First-principles data

IrK$_{2}$Rb$_{2}$O$_{4}$ (space group C2/m); r2SCAN; bulk modulus 30 GPa
Sc4SiTe2Se (space group P2/m); r2SCAN; bulk modulus 74 GPa